Calculated properties

Within r2SCAN+rVV10, WO3 in I222, #23 is found to have a calculated band gap of 2.05 eV. Experiment gives WO3 (P21/c) a band gap of 2.7 eV.
MgSO4 in I4_1/amd, #141 was studied in an optimally tuned hybrid, where its calculated band gap equals 10.10 eV.
YAcS3 in Pnma, #62 was studied in HSE06 hybrid DFT, where its calculated band gap equals 1.63 eV.
Within HSE06 hybrid DFT, La3MnP3Se in R3m, #160 is found to have a calculated band gap of 0.72 eV.
gamma-PdCl2 in P21/c was studied in HSE06 hybrid DFT, where its calculated band gap equals 2.09 eV.
Within DFT (PBE), BaCdO2 in Pnma, #62 is found to have a calculated band gap of 1.05 eV.
CsHgOBr in Pnma was studied in r2SCAN+rVV10, where its calculated band gap equals 2.73 eV.
Within r2SCAN+U, Mg4Ni2SiO8 in I4/mmm, #139 is found to have a calculated band gap of 3.69 eV.